* X2-Y2SiO5 (C2/c): r2SCAN conduction-band effective mass 0.59 m_e
* rhombohedral Mg2AlVO6 (R3, rhombohedral): TM (remark: doubtful) conduction-band effective mass 2.10 m_e
* orthorhombic PbTi2SnO6 (Amm2, orthorhombic): HSE06 first-shell Pb bond distance (max.) 2.706 angstrom
* monoclinic Li2CdSiS2Se2 (Cc, monoclinic), (001)-plane biaxial strain: -1.5%: r2SCAN average volume per atom 21.7 Å³ per atom
* tetragonal ordered MnSe0.2Te0.8 (I-4m2, tetragonal), in the unit cell of Cd5SeTe4: r2SCAN bulk elastic modulus 30 GPa
* tetragonal Rb2TlCl5 (I4mm, tetragonal): TM orientationally averaged effective hole mass (harmonic average) 1.883 m_e, median optical transition energy 8.324 eV
* orthorhombic Ba5Bi4 (Cmce, orthorhombic): r2SCAN (remark: doubtful: the gap is so narrow that the bands may be inverted) orientationally averaged effective hole mass (harmonic average) 0.531 m_e
* Sr3SnGe5P6 (Cm): PET-OMat-S (machine-learned potential) formation energy per atom -0.44 eV per atom
* tetragonal Ca2FeO3Br (P4/nmm, tetragonal): rVV10 (remark: not the ground state; without LO-TO splitting) highest phonon wavenumber at q = 0 (without LO–TO splitting) 599 cm⁻¹
* tetragonal Ti4CuAl (P4/mmm, tetragonal), (110)-plane biaxial strain: +0.75%: MACE-MPA-0 (machine-learned potential) average volume per atom 16.1 Å³ per atom
* tetragonal CrHf2NbN4 (I-4m2, tetragonal): r2SCAN electronic density of states near the Fermi level (within about 0.2 eV) 0.320 states/eV per atom, near-EF spin polarization 24.22 %, maximum atom-resolved spin moment 3.176 μ_B
* CSi7 (P-4m2), -1.5% uniaxial strain along [110]: PBEsol calculated E_gap 0.00 eV